Simulation summary

r2SCAN predicts that an O atom (bonded to 2 In and 2 Zn; 3.27 Å from the defect) at an O vacancy holding two H (charge 0; as two H on metals; the missing O was bonded to 1 In, 1 Ga and 2 Zn; nearest metals In at 2.1 Å, Zn at 2.1 Å, Zn at 2.1 Å, Ga at 2.5 Å and Zn at 3.4 Å) in amorphous oxide with a metal composition of In:Ga:Zn = 1:1:2 (remark: not checked against measurements; a learned potential made the glass; with the core hole its sign may differ) has an O 1s binding energy shift in the initial-state approximation, relative to the O mean in the pristine film of -0.26 eV and an O 1s BE shift (initial state only, same atom, defective minus pristine) of 0.02 eV.